Simulation summary

Q: What does r²SCAN+rVV10 give for a wurtzite ZnO (0001) slab model (space group P63mc, 7 cation layers, no substrate) (2×2 cell, with 2 × (OH⁻ added on the positive face and H⁺ added on the negative face), doped with 2 N for O and 1 O vacancy per 36 Å² cell, dopants in the middle layers) (remark: not checked against measurements)?
A: The mean change on doping in the bond vectors of cation layer 7 (counted from the polarization's positive face) is 0.03 Å.